Computed values

Calculations on the 16 O atoms (those within 4 Å of the defect) at an O vacancy holding one H (charge -1; as H on metal; the missing O was bonded to 1 Ga and 3 Zn; nearest metals Zn at 1.6 Å, Zn at 1.8 Å, Ga at 1.9 Å, Zn at 2.0 Å and In at 3.4 Å) in amorphous InGaZnO₄ with DFT (r2SCAN) (remark: not checked against measurements; a learned potential made the glass; metals trap two of the electrons, and in HSE06 such forms are almost never as stable as charge +1; without the cell's charged background, about 0.2 eV higher per unit of positive charge) yield an average initial-state O 1s BE shift vs. the same atoms in the defect-free cell of -0.11 eV.
With DFT (r2SCAN), we obtain for the 14 O atoms (those within 4 Å of the defect) at an O vacancy (charge 0; the missing O was bonded to 3 Ga; nearest metals Ga at 1.6 Å, Ga at 1.7 Å, Ga at 2.3 Å, Ga at 3.2 Å and Ga at 3.3 Å) in amorphous gallium zinc oxide with an atomic Ga:Zn ratio of 5:1 (remark: not checked against measurements; a learned potential made the glass; includes a lasting rearrangement of the glass) an average initial-state O 1s BE shift vs. the same atoms in the defect-free cell of -0.08 eV.
Calculations on the 10 non-hydroxyl O atoms (those within 4 Å of the defect) at interstitial H (charge -1; as a hydroxyl; nearest metals Ga at 2.3 Å, Zn at 2.6 Å, Zn at 2.7 Å, Ga at 2.7 Å and Ga at 3.4 Å) in amorphous gallium zinc oxide with an atomic Ga:Zn ratio of 1:5 with DFT (r2SCAN) (remark: not checked against measurements; a learned potential made the glass; metals trap two of the electrons, and in HSE06 such forms are almost never as stable as charge +1; without the cell's charged background, about 0.2 eV higher per unit of positive charge) yield an average initial-state O 1s BE shift vs. the same atoms in the defect-free cell of -0.10 eV.
With DFT (r2SCAN), we obtain for the 12 non-hydroxyl O atoms (those within 4 Å of the defect) at interstitial H (charge +1; as a hydroxyl; nearest metals In at 2.6 Å, In at 2.7 Å, In at 2.7 Å, In at 2.8 Å and In at 2.8 Å) in amorphous indium zinc oxide with an atomic In:Zn ratio of 5:1 (remark: not checked against measurements; a learned potential made the glass; without the cell's charged background, about 0.2 eV higher per unit of positive charge) an average initial-state O 1s BE shift vs. the same atoms in the defect-free cell of 0.02 eV.
Calculations on the 22 non-hydroxyl O atoms (those within 4 Å of the defect) at an O vacancy holding two H (charge +2; as one H on metal and a hydroxyl; the missing O was bonded to 2 Ga and 1 Zn; nearest metals Zn at 1.7 Å, Ga at 1.8 Å, Ga at 3.1 Å, Ga at 3.3 Å and Ga at 3.3 Å) in amorphous gallium zinc oxide with an atomic Ga:Zn ratio of 2:1 with DFT (r2SCAN) (remark: not checked against measurements; a learned potential made the glass; includes a lasting rearrangement of the glass; without the cell's charged background, about 0.2 eV higher per unit of positive charge) yield an average initial-state O 1s BE shift vs. the same atoms in the defect-free cell of 0.07 eV.
Calculations on the 13 non-hydroxyl O atoms (those within 4 Å of the defect) at interstitial H (charge -1; as a hydroxyl; nearest metals Zn at 2.4 Å, In at 2.7 Å, In at 3.1 Å, Ga at 3.1 Å and Ga at 3.2 Å) in amorphous In-Ga-Zn oxide (In:Ga:Zn = 4:1:1) with DFT (r2SCAN) (remark: not checked against measurements; a learned potential made the glass; it may ionize in a larger cell; metals trap two of the electrons, and in HSE06 such forms are almost never as stable as charge +1; includes a lasting rearrangement of the glass; without the cell's charged background, about 0.2 eV higher per unit of positive charge) yield an average initial-state O 1s BE shift vs. the same atoms in the defect-free cell of 0.10 eV.